Calculated properties

formula & system & theory & remark & result \\
\hline
substitutional Nb at a top-layer Si site of the Si-terminated tetragonal MoSi$_{2}$(112) surface & - & rev-vdW-DF2 & - & height of Nb above the clean surface's top atoms 0.15 Å; displacement of Nb from the lattice site 0.22 Å; distance from Nb to the nearest Mo 2.59 Å; distance from Nb to the nearest Si 2.63 Å; Bader charge of Nb 0.77 e; largest displacement of a host atom 0.16 Å \\
one niobium atom incorporated on the cobalt sublattice of CoSi$_{2}$ at 3.8 Å below the silicon-terminated (111) face & off-site relaxation of Nb & rev-vdW-DF2 & - & height of Nb above the clean surface's top atoms -2.91 Å; displacement of Nb from the lattice site 0.87 Å; distance from Nb to the nearest Si 2.47 Å; Bader charge of Nb 0.73 e; largest displacement of a host atom 1.15 Å \\
Nb substituting for one Si atom at a depth of 3.0 Å in Si-terminated NiSi$_{2}$(111) & - & rev-vdW-DF2 & - & height of Nb above the clean surface's top atoms -2.91 Å; displacement of Nb from the lattice site 0.13 Å; distance from Nb to the nearest Ni 2.40 Å; distance from Nb to the nearest Si 2.70 Å; Bader charge of Nb 1.10 e; largest displacement of a host atom 0.21 Å \\
Nb_Si in NiSi(111) (Ni/Si-terminated, site depth 2.5 Å) & lattice parameters b < a < c & rev-vdW-DF2 & a whole plane shifted sideways, so it may depend on the slab's size & height of Nb above the clean surface's top atoms -1.88 Å; displacement of Nb from the lattice site 0.66 Å; distance from Nb to the nearest Ni 2.40 Å; distance from Nb to the nearest Si 2.66 Å; Bader charge of Nb 1.11 e; largest displacement of a host atom 0.84 Å \\